First-principles data

[DFT-PBEsol] PtTe2 (10-10) in P-3m1, 10.5 Å film: density of states within about 0.2 eV of the Fermi level = 0.336 states/eV per atom
[GLLB-SC] BN in P-6m2, two-dimensional structure, 2 layers: hole mass (harmonic mean over directions) = 3.016 m_e
[r2SCAN+D3(BJ)] alpha-HgI2, two-dimensional structure, 3 layers: cleavage energy = 0.21 J/m²
[DFT-PBE] LaB6 (1 1 0) in Pm-3m, 11.7 Å film (remark: doubtful: it includes the strain energy of another functional's geometry): surface energy = 2.79 J/m²
[DFT-PBEsol] L10 FePt in P4/mmm: calculated band gap = 0.00 eV
[DFT-r2SCAN] GaAl4Sb5 (1 0 0) in Imm2, 6.5 Å film: surface energy = 0.67 J/m²
[DFT (LDA)] ReCoSi2 in P21, (001) surface, 4.7 Å film: work function = 4.59 eV
[LAK] VSi5C6 in P-4m2, Sb substituting for Si (site 3 of 3), 10% Sb: density of states within about 0.4 eV of the Fermi level = 0.168 states/eV per atom, spin polarisation near the Fermi level = 65.11 %, net spin moment of the cell = 2.687 μB, largest spin moment on one atom = 1.186 μB
[HSE06@PBE] K2AuAs in Cmcm: calculated band gap = 1.53 eV
[PBE+D3(BJ)] Au3In (1 0 0) in I4/mmm, 8.3 Å film (remark: doubtful): density of states within about 0.2 eV of the Fermi level = 0.329 states/eV per atom
[DFT (LDA)] PdZn, (101)-oriented slab, about 9 Å thick, with Au for the outermost Zn: work function = 5.56 eV
[PBE0@PBE] monoclinic Li2CO3 (0 0 1), 5.8 Å film: electron affinity = 0.46 eV
[optB88-vdW] Ag2CoSn (1 0 0) in P4/nmm, 4.1 Å film (remark: doubtful: it includes the strain energy of another functional's geometry): surface energy = 1.08 J/m²
[PBE+D3(BJ)] KCl, (110) film, about 8 Å thick, with Na for the outermost K: calculated band gap = 3.51 eV
[vdW-DF-cx] Fe3Ni2 (0 0 1) in Immm, 6.7 Å film: density of states within about 0.2 eV of the Fermi level = 1.035 states/eV per atom, spin polarisation near the Fermi level = -64.35 %, largest spin moment on one atom = 2.595 μB
[WC] theta-TaN in P-6m2: density of states within about 0.4 eV of the Fermi level = 0.054 states/eV per atom
[DFT-PBE] Ni3Sn (1 0 0) in Pmmn, 8.5 Å film (remark: doubtful): density of states within about 0.2 eV of the Fermi level = 1.030 states/eV per atom
[PBE+D3] Al5GaN4AsP in P3: bulk modulus = 128 GPa
[RPBE] LiTa2S4, sheet (remark: doubtful): work function = 5.77 eV
[optB88-vdW] Cd3SSe2 in Cm, neutral V_Cd (site 4 of 6), 36-atom cell (remark: doubtful: the moment doesn't fit the electron count, so bands are partly filled on this k-mesh): net spin moment of the cell = 0.975 μB, largest spin moment on one atom = 0.131 μB
[DFT-PBEsol] monoclinic InGaO3 in C2/m, (001) surface, 11.8 Å film: mean distance to the nearest neighbour = 1.894 Å, distance between the film's outermost nuclei = 10.84 Å, shortest distance between two atoms = 1.814 Å
[rev-vdW-DF2] PbSnGeTe4 in R3m: formation energy = -0.17 eV per atom
[DFT-r2SCAN] KCaCO3F in P-6m2, (11-20) surface, 12.9 Å film: surface energy = 0.54 J/m²
[DFT-PBEsol] HfTiO4 in Pmc21: density = 4.391 g/cm³, mean distance to the nearest neighbour = 1.890 Å, lattice constant a = 3.849 Å, lattice constant b = 9.316 Å, lattice constant c = 6.124 Å, mean distance from Hf to its 5 nearest neighbours = 2.009 Å [measured: HfTiO4 (Pbcn): density 7.21 g/cm³]